1. perovskite-structured CaHfO3, (001) film at 0% biaxial strain, space group P21/m, pseudocubic axes a ≤ b: LDA (remark: the same calculation in r2SCAN+rVV10 missed its lab check; functionals give different space groups; r2SCAN+rVV10 missed a lab check of how strain shifts anatase's soft mode) wavenumber of the soft transverse optical phonon polarised along a 87 cm^-1, frequency of the soft mode polarized along b 185 cm^-1, fractional soft-mode contribution to ε_ion along a 0.29, relative contribution of the soft mode to the lattice dielectric constant along b 0.26
2. Ca4Hf3O10 (Ruddlesden-Popper), (001) film at +2% biaxial strain, space group P21/c, the ideal Ruddlesden-Popper cell's axes a ≤ b: LDA (remark: the same calculation in r2SCAN+rVV10 missed its lab check; the Ruddlesden-Popper cell can't hold tilts that may lower it; r2SCAN+rVV10 missed a lab check of how strain shifts anatase's soft mode) wavenumber of the soft transverse optical phonon polarised along a 157 cm^-1, frequency of the soft mode polarized along b 157 cm^-1, frequency of the soft mode polarized along c 122 cm^-1, fractional soft-mode contribution to ε_ion along a 0.15, relative contribution of the soft mode to the lattice dielectric constant along b 0.15, soft-mode fraction of the ionic dielectric tensor component ε_ion,cc 0.14
3. (Sc, W) co-doped rutile TiO2 with 2 Sc and 1 W on Ti sites in 16 formula units, lowest arrangement found, stress-free, space group Cm, the ideal rutile cell's axes a ≤ b: r2SCAN+rVV10 (remark: this method missed its lab check; the rutile cell can't hold a distortion that may lower it; functionals disagree on how polar it is; the cell is polar, so this may be a frozen ferroelectric's response; undoped rutile TiO2 comes out much too soft) wavenumber of the soft transverse optical phonon polarised along a 38 cm^-1, frequency of the soft mode polarized along b 38 cm^-1, frequency of the soft mode polarized along c 46 cm^-1, fractional soft-mode contribution to ε_ion along a 0.32, relative contribution of the soft mode to the lattice dielectric constant along b 0.32, soft-mode fraction of the ionic dielectric tensor component ε_ion,cc 0.74
4. Mg-alloyed rock-salt CaO containing 4 Mg in place of Ca per 16 formula units, one quasi-random cell, stress-free, space group Cm, pseudocubic axes a ≤ b ≤ c: r2SCAN+rVV10 (remark: this method missed its lab check) wavenumber of the soft transverse optical phonon polarised along a 254 cm^-1, frequency of the soft mode polarized along b 254 cm^-1, frequency of the soft mode polarized along c 109 cm^-1, fractional soft-mode contribution to ε_ion along a 0.08, relative contribution of the soft mode to the lattice dielectric constant along b 0.08, soft-mode fraction of the ionic dielectric tensor component ε_ion,cc 0.24
5. (La, Sb) co-doped rutile TiO2 with 1 La and 1 Sb on Ti sites in 16 formula units, lowest arrangement found, stress-free, space group P1, the ideal rutile cell's axes a ≤ b: LDA (remark: the same calculation in r2SCAN+rVV10 missed its lab check; the rutile cell is partly reconstructed; the rutile cell can't hold a distortion that may lower it; the cell is polar, so this may be a frozen ferroelectric's response; undoped rutile TiO2 comes out much too soft) wavenumber of the soft transverse optical phonon polarised along a 58 cm^-1, frequency of the soft mode polarized along b 58 cm^-1, frequency of the soft mode polarized along c 36 cm^-1, fractional soft-mode contribution to ε_ion along a 0.16, relative contribution of the soft mode to the lattice dielectric constant along b 0.14, soft-mode fraction of the ionic dielectric tensor component ε_ion,cc 0.70
6. SrTiO3 in the perovskite structure with 6 Ca and 6 Zr substituting for Sr and Ti, respectively, per 8 f.u., one quasi-random cell, stress-free, space group P1, pseudocubic axes a ≤ b ≤ c: r2SCAN+rVV10 (remark: this method missed its lab check; the perovskite cell's tilts and polarity may come from its cation order; the cell is polar, so this may be a frozen ferroelectric's response; omits the quantum motion that keeps real SrTiO3 non-polar) wavenumber of the soft transverse optical phonon polarised along a 73 cm^-1, frequency of the soft mode polarized along b 195 cm^-1, frequency of the soft mode polarized along c 188 cm^-1, fractional soft-mode contribution to ε_ion along a 0.25, relative contribution of the soft mode to the lattice dielectric constant along b 0.13, soft-mode fraction of the ionic dielectric tensor component ε_ion,cc 0.09
7. perovskite-type KTaO3 in which niobium replaces 6 of the tantalum atoms in 8 formula units, one quasi-random cell, stress-free, space group Cm, pseudocubic axes a ≤ b ≤ c: PBEsol (remark: the same calculation in r2SCAN+rVV10 missed its lab check; the cell is polar, so this may be a frozen ferroelectric's response; one mode may be slightly unstable; the soft mode is very sensitive to the pseudopotentials) wavenumber of the soft transverse optical phonon polarised along a 153 cm^-1, frequency of the soft mode polarized along b 153 cm^-1, frequency of the soft mode polarized along c 75 cm^-1, fractional soft-mode contribution to ε_ion along a 0.16, relative contribution of the soft mode to the lattice dielectric constant along b 0.16, soft-mode fraction of the ionic dielectric tensor component ε_ion,cc 0.17
8. La-substituted anatase TiO2 with 2 La on the Ti sublattice and 1 vacancy on the O sublattice per 12 f.u., lowest arrangement found, stress-free, space group P1, the ideal anatase cell's axes a ≤ b: r2SCAN+rVV10 (remark: this method missed its lab check; the anatase cell is probably only metastable; the anatase cell is partly reconstructed) wavenumber of the soft transverse optical phonon polarised along a 215 cm^-1, soft-mode fraction of the ionic dielectric tensor component ε_ion,cc 0.09
9. perovskite SrZrO3 with 1 Sc for Zr and 1 Ta for Zr in 8 formula units, lowest arrangement found, stress-free, space group P-1, pseudocubic axes a ≤ b ≤ c: LDA (remark: the same calculation in r2SCAN+rVV10 missed its lab check) wavenumber of the soft transverse optical phonon polarised along a 126 cm^-1, frequency of the soft mode polarized along b 156 cm^-1, frequency of the soft mode polarized along c 161 cm^-1, fractional soft-mode contribution to ε_ion along a 0.13, relative contribution of the soft mode to the lattice dielectric constant along b 0.15, soft-mode fraction of the ionic dielectric tensor component ε_ion,cc 0.20
10. a (110) superlattice of perovskite SrTiO3 and CaTiO3, 2 and 2 cation planes in turn, stress-free, space group P-1, pseudocubic axes a ≤ b: LDA (remark: the same calculation in r2SCAN+rVV10 missed its lab check; omits the quantum motion that keeps real SrTiO3 non-polar) wavenumber of the soft transverse optical phonon polarised along a 98 cm^-1, frequency of the soft mode polarized along b 93 cm^-1, frequency of the soft mode polarized along c 61 cm^-1, fractional soft-mode contribution to ε_ion along a 0.52, relative contribution of the soft mode to the lattice dielectric constant along b 0.69, soft-mode fraction of the ionic dielectric tensor component ε_ion,cc 0.67
11. coherent, periodic (111) multilayer of perovskite-phase BaTiO3 and CaTiO3, 2 and 2 cation planes in turn, stress-free, space group R3, pseudocubic axes a ≤ b ≤ c: LDA (remark: the same calculation in r2SCAN+rVV10 missed its lab check; the cell is polar, so this may be a frozen ferroelectric's response) wavenumber of the soft transverse optical phonon polarised along a 176 cm^-1, frequency of the soft mode polarized along b 176 cm^-1, frequency of the soft mode polarized along c 176 cm^-1, fractional soft-mode contribution to ε_ion along a 0.21, relative contribution of the soft mode to the lattice dielectric constant along b 0.21, soft-mode fraction of the ionic dielectric tensor component ε_ion,cc 0.21
12. anatase (TiO2)_16 containing 1 substitutional C at Ti positions, stress-free, space group P1, the ideal anatase cell's axes a ≤ b: LDA (remark: the same calculation in r2SCAN+rVV10 missed its lab check; the cell is polar, so this may be a frozen ferroelectric's response) wavenumber of the soft transverse optical phonon polarised along a 262 cm^-1, frequency of the soft mode polarized along b 253 cm^-1, frequency of the soft mode polarized along c 340 cm^-1, fractional soft-mode contribution to ε_ion along a 0.10, relative contribution of the soft mode to the lattice dielectric constant along b 0.13, soft-mode fraction of the ionic dielectric tensor component ε_ion,cc 0.28
13. perovskite SrHfO3 with 2 Na for Sr and 1 O vacancy in 8 formula units, lowest arrangement found, stress-free, space group Pm, pseudocubic axes a ≤ b ≤ c: LDA (remark: the same calculation in r2SCAN+rVV10 missed its lab check) wavenumber of the soft transverse optical phonon polarised along a 78 cm^-1, frequency of the soft mode polarized along b 208 cm^-1, frequency of the soft mode polarized along c 94 cm^-1, fractional soft-mode contribution to ε_ion along a 0.19, relative contribution of the soft mode to the lattice dielectric constant along b 0.16, soft-mode fraction of the ionic dielectric tensor component ε_ion,cc 0.11
14. rock-salt MgO with 2 Li for Mg and 2 F for O in 16 formula units, lowest arrangement found, stress-free, space group Fmmm, pseudocubic axes a ≤ b ≤ c: r2SCAN+rVV10 (remark: this method missed its lab check) wavenumber of the soft transverse optical phonon polarised along a 295 cm^-1, frequency of the soft mode polarized along b 422 cm^-1, frequency of the soft mode polarized along c 422 cm^-1, fractional soft-mode contribution to ε_ion along a 0.21, relative contribution of the soft mode to the lattice dielectric constant along b 0.27, soft-mode fraction of the ionic dielectric tensor component ε_ion,cc 0.27